{"compound": "V₄Au₂C₃", "space_group": "R3̄m", "system": "(0001) surface", "method": "r2SCAN", "electron work function [eV]": 4.99}
{"compound": "Sr₂HfTaO₆", "space_group": "P2₁/c", "system": "(010) surface", "method": "r2SCAN", "electron work function [eV]": 2.76}
{"compound": "Na2Ni3Ge5", "space_group": "Ibam", "system": "(010) surface, no spin", "method": "r2SCAN+rVV10", "electron work function [eV]": 3.97}
{"compound": "Nb₁₀O₂₃", "space_group": "C2/m", "system": "(201̄) surface", "method": "r2SCAN", "electron work function [eV]": 3.89}
{"compound": "KIrTe₃", "space_group": "P2₁/m", "system": "(001) surface", "method": "r2SCAN+rVV10", "electron work function [eV]": 1.31}
{"compound": "epsilon-Hf₃N₂", "system": "(011̄5) surface", "method": "r2SCAN", "electron work function [eV]": 3.27}
{"compound": "niobium mononitride", "space_group": "Fm3̄m", "system": "(100) surface", "lab value": "NbN (Fm-3m): work function = 4.72 eV (MOCVD film, few at.% C and O)", "method": "r2SCAN", "electron work function [eV]": 3.00}
{"compound": "NiRhAl2", "space_group": "Fm-3m", "system": "(331) surface, no spin", "method": "PBEsol", "electron work function [eV]": 4.69}
{"compound": "NaBC", "space_group": "P6₃/mmc", "system": "(0001) surface", "method": "r2SCAN", "electron work function [eV]": 2.98}
{"compound": "Rh2SiSb", "space_group": "P21/m", "system": "(011) surface", "method": "PBEsol", "electron work function [eV]": 4.71}
{"compound": "Ti₃CBi", "space_group": "Cmcm", "system": "(010) surface", "method": "r2SCAN+rVV10", "electron work function [eV]": 4.31}
{"compound": "Ti₂WNi", "space_group": "Fm3̄m", "system": "(110) surface, no spin", "method": "r2SCAN", "electron work function [eV]": 4.47}
{"compound": "ordered CuSe₀.₅S₀.₅", "space_group": "Pna2₁", "system": "(120) surface", "method": "r2SCAN", "electron work function [eV]": 5.89}
{"compound": "LaRhSi₃", "space_group": "I4mm", "system": "(110) surface", "method": "r2SCAN", "electron work function [eV]": 3.97}
{"compound": "MoGaB", "space_group": "Cmcm", "system": "(010) surface", "method": "r2SCAN", "electron work function [eV]": 3.95}
{"compound": "BaGdO₂", "space_group": "R3̄m", "system": "(112̄6) surface", "method": "r2SCAN", "electron work function [eV]": 2.44}
{"compound": "Ni4Al3Ge", "space_group": "Im-3m", "system": "(211) surface, no spin", "method": "LDA", "electron work function [eV]": 4.79}
{"compound": "Y₃Ni₈Ge₈", "space_group": "C2/m", "system": "(001) surface, no spin", "method": "r2SCAN", "electron work function [eV]": 4.69}
{"compound": "YNiGa", "space_group": "Pnma", "system": "(101) surface, no spin", "method": "r2SCAN", "electron work function [eV]": 2.98}
{"compound": "ZrFeCo", "space_group": "Imma", "system": "(103) surface", "method": "r2SCAN", "electron work function [eV]": 4.04}
{"compound": "Y₂RuCu", "space_group": "Fm3̄m", "system": "(110) surface", "method": "r2SCAN", "electron work function [eV]": 3.33}
{"compound": "ScAg₃Hg₂", "space_group": "P2₁/m", "system": "(311) surface", "method": "r2SCAN", "electron work function [eV]": 4.02}
{"compound": "Sr3Nb2O7", "space_group": "I4/mmm", "system": "(101) surface", "method": "r2SCAN+rVV10", "electron work function [eV]": 2.21}
{"compound": "Zr₂Re₃Os", "space_group": "R3̄", "system": "(112̄0) surface", "method": "r2SCAN", "electron work function [eV]": 3.93}
{"compound": "Zr₄MoGe₃", "space_group": "I4/mcm", "system": "(100) surface", "method": "LDA", "electron work function [eV]": 3.97}
{"compound": "Sr3Pt2", "space_group": "R-3", "system": "(11-20) surface", "method": "r2SCAN+rVV10", "electron work function [eV]": 2.64}
{"compound": "Nb₂CoOsSn₂", "space_group": "I4̄2d", "system": "(110) surface", "method": "r2SCAN", "electron work function [eV]": 4.35}
{"compound": "Sc2V3C4", "space_group": "I4/m", "system": "(120) surface", "method": "r2SCAN", "electron work function [eV]": 3.58}
{"compound": "platinum dibismuthide", "space_group": "I4/mmm", "system": "(001) surface", "method": "r2SCAN+rVV10", "electron work function [eV]": 3.65}
{"compound": "Sc2Hf5Nb3C10", "space_group": "C2/m", "system": "(71-1) surface", "method": "r2SCAN", "electron work function [eV]": 3.96}
{"compound": "Nb₃Ru", "space_group": "Fm3̄m", "system": "(111) surface", "method": "r2SCAN", "electron work function [eV]": 3.56}
{"compound": "NiFeTh₃N₅", "space_group": "C2/m", "system": "(100) surface", "method": "r2SCAN+rVV10", "electron work function [eV]": 2.35}